{"formula": "the reaction MoOBr2* → MoBr2* + O* on Mo(111)", "xc": "RPBE//rev-vdW-DF2", "remark": "this method puts whole depositions too far uphill", "reaction energy E_rxn, non-interacting separate adsorbates [eV]": 0.03}
{"formula": "amorphous Al₂O₃ with 7.2 OH per 100 Å² of surface", "case": "reaction O-[C4H12NSi]* + HfCl4 → O-HfCl3* + [C4H12NSi]Cl at a full inhibitor layer of bis(dimethylamino)dimethylsilane (bound by SiMe2(NMe2)2 + H* → SiC4H12N* + C2H7N; 1.8 per nm²), 1.11 nm² surface unit cell", "xc": "HSE06-D3(BJ)//r2SCAN+rVV10", "remark": "not checked against measurements; one patch of a glass that a learned potential made; the slab has a lower form", "reaction energy with the products still adsorbed, referenced to the separated reactants [eV]": -0.48}
{"formula": "amorphous phase of Zn₂SiO₄", "case": "reaction Zn-O + H2O → Zn-OH + H-O of one molecule with one Zn-O bond, at one 2.09 Å bond picked for a low product, with the attacked Zn bonded to 4 O, and the leaving O to 1 Si and 2 Zn at angles of 97° and 137° to the bond", "xc": "rev-vdW-DF2 on r2SCAN+rVV10 geometries", "remark": "the same calculation in r2SCAN+rVV10 missed its lab check on reaction energies; a learned potential made the glass; other bonds change too; the search is unsure in glasses with a metal; includes a settling of the glass itself", "E(product) − E(empty glass) − E(free molecule) [eV]": -1.25}
{"formula": "clean GaAs (110) facet", "case": "reaction Sn (adatom) + Ga (top layer) → Sn (top layer) + Ga (adatom) (an adatom's exchange into the top layer), surface cell area 1.35 nm²", "xc": "r2SCAN+rVV10", "remark": "not checked against measurements", "reaction energy ΔE [eV]": 0.04}
{"formula": "CH₃C(CH)CH* → CH₂C(CH)CH* + H* on the Si-terminated (10-11) surface of hexagonal MoSi₂", "xc": "rev-vdW-DF2", "remark": "not checked against measurements", "reaction energy E_rxn, non-interacting separate adsorbates [eV]": 0.22}
{"formula": "adsorbate-free Si(100)-p(2×2), buckled dimers", "case": "etch step (*Si)2(*SiF)SiF → (*Si)2SiF2 + *Si (F moving from its neighbour; once the site has reacted with 1 F2), surface unit cell of 1.18 nm²", "xc": "RPBE//r2SCAN+rVV10", "remark": "not checked against measurements; other bonds change too", "reaction energy (to the product, at the best site found) [eV]": 1.49}
{"formula": "bare Ru(0001)", "case": "reaction [C4H7O]* + Ru(tmm)(CO)3 → [C4H7O]Ru(tmm)(CO)2* + CO (Ru(tmm)(CO)3 = tricarbonyl(trimethylenemethane)ruthenium) at a full inhibitor layer of butanal (bound by butanal → C4H7O* + ½ H2; 3.8 per nm²), less one molecule per cell,, 1.57 nm² cell", "xc": "r2SCAN+rVV10", "remark": "not checked against measurements", "reaction energy with the products still adsorbed, referenced to the separated reactants [eV]": -1.37}
{"formula": "amorphous hydrogenated silicon carbonitride (a-SiCN:H) containing 21 at.% hydrogen (Si₄₆N₃₂C₂₆H₂₈ model)", "case": "reaction Si-H + NH3 → Si-NH2 + H2 of one molecule with one Si-H bond, local environment of one typical 1.49 Å bond: 1 H, 1 N and 2 C around the attacked Si, 1 Si on the leaving H", "xc": "PBE0-D3(BJ) on r2SCAN+rVV10 geometries", "remark": "the same calculation in r2SCAN+rVV10 missed its lab check on reaction energies; the glass is a bond-switching model; other bonds change too; this glass's gap and easiest reactions may be those of defects", "net reaction energy (zero at infinitely separated molecule and glass, byproduct evolved as free gas, exothermic negative) [eV]": -0.10}
{"formula": "*CH₃CH(CH₃)NCHCNC(CH₃)CH₃ + *O → *CH₃CH(CH₃)NCHCNC(CH₂)CH₃ + *OH on Ni(111)", "xc": "optB88-vdW//rev-vdW-DF2", "remark": "not checked against measurements", "reaction energy E_rxn, non-interacting separate adsorbates [eV]": 0.38}
{"formula": "clean (111) surface of copper", "case": "reaction [C2H5S]* + HfCp(NMe2)3 → NMe2* + [C2H5S]Hf(C5H5)(NMe2)2 (HfCp(NMe2)3 = (cyclopentadienyl)tris(dimethylamido)hafnium) at a full inhibitor layer of ethanethiol (bound by EtSH → C2H5S* + ½ H2; 6.1 per nm²), 1.48 nm² surface unit cell", "xc": "optB88-vdW//r2SCAN+rVV10", "remark": "not checked against measurements; a surface atom is drawn up, over an unknown barrier", "reaction energy with the products still adsorbed, referenced to the separated reactants [eV]": 1.44}
{"formula": "the reaction H2O* + O* → 2 OH* on Sc/Si-terminated ScSi(010) (axes c < a < b)", "xc": "RPBE//rev-vdW-DF2", "remark": "not checked against measurements; the program warned about an electronic state", "reaction energy E_rxn, non-interacting separate adsorbates [eV]": -1.15}
{"formula": "the reaction Ta(NH2)(HI)I3* → Ta(NH2)I3* + HI* on N-terminated ε-TaN(10-11)", "xc": "RPBE//rev-vdW-DF2", "remark": "this method puts whole depositions too far uphill", "reaction energy E_rxn, non-interacting separate adsorbates [eV]": -0.90}